{"compound": "amorphous In-Ga-O with In:Ga = 1:1", "system": "In atom (neighbours O at 2.05, 2.15 and 2.30 Å; nearest metal Ga at 3.18 Å; 3.12 Å from the defect) with the most spin in its sphere at an O vacancy holding one H (charge 0; as H on metal; the missing O was bonded to 3 In and 1 Ga; nearest metals Ga at 2.1 Å, In at 2.5 Å, In at 2.7 Å, In at 3.2 Å and In at 3.2 Å)", "method": "r²SCAN", "remark": "a learned potential made the glass; this form is never the stable one in HSE06", "net s spin on the atom (in its PAW sphere) [electrons]": 0.220, "net p spin on the atom (in its PAW sphere) [electrons]": 0.107, "net d spin on the atom (in its PAW sphere) [electrons]": -0.005}
{"compound": "amorphous InGaZnO4 generated with a cooling rate of 270 K/ps", "system": "H atom (neighbours Ga at 1.62 Å (which has 3 O), Zn at 2.09 Å (3 O), In at 2.30 Å (5 O); nearest O at 2.63 and 2.71 Å) at an O vacancy holding one H (charge 0; as H on metal; the missing O was bonded to 2 In, 1 Ga and 1 Zn; nearest metals Ga at 1.8 Å, Zn at 2.0 Å, In at 2.3 Å, In at 3.6 Å and In at 3.7 Å)", "method": "HSE06 on r2SCAN geometries", "remark": "a learned potential made the glass; this form is never the stable one in HSE06", "net s spin on the atom (in its PAW sphere) [electrons]": 0.001}